First-principles data

Formula, Symmetry, System, Functional, Result
NdOs4P12, Im-3, "Ru substituting for Os, 1 in 8", r2SCAN+SOC, "density of states within about 0.4 eV of the Fermi level 0.400 states/eV per atom; net spin moment of the cell 6.328 μB; largest spin moment on one atom 2.806 μB; largest orbital moment on one atom, in size 0.587 μB"
IPZn, No. 11, -, DFT (LDA), volume 25 Å³ per atom
BeCs4P2, No. 166, -, MS2, formation energy -0.4 eV per atom
GaIn3Te4, No. 65, -, hybrid DFT (HSE06), density of states within about 0.4 eV of the Fermi level 0.370 states/eV per atom